At the r²SCAN+rVV10 level, the band of the antisymmetric N-C stretch of CH3 bonded to N (mixed with the rock of CH3 bonded to N; the lower in wavenumber of 2 such; one mode per cell) at the reacting site before the step O-Hf(C5H5)(NMe2)2* → O-HfH(C5H5)(NMe2)* + MeN=CH2 (earlier: HfCp(NMe2)3 binds at O-H and loses NMe2 as HNMe2) on α-cristobalite SiO2(101) with 4.9 single silanols per nm² (1.6 nm² cell) shows a mean length of the stretching bonds of 1.462 Å, a Cartesian force constant between the bond's two atoms (along the bond) of 19.1 eV/Å² and a share of the named motion in the band of 51 %.